formula & space group & case & theory & remark & result \\
\hline
hexagonal Sn2ZnNiU2 & P-6m2 & +3% biaxial strain in the (0001) plane, other dimensions held & DFT-HSE06 & doubtful: the result may have an error that comes from the set-up or the analysis & largest atomic spin magnetic moment 2.408 Bohr magnetons \\
rhombohedral BiSn2LaO6 & R-3 & - & DFT-r2SCAN & - & ρ 6.782 g/cm3; ⟨d_NN⟩ 2.177 Å; unit-cell edge length a 6.422 Å; c-axis length 14.01 Å; average distance from the Bi site to its 6 nearest neighbors 2.123 Å \\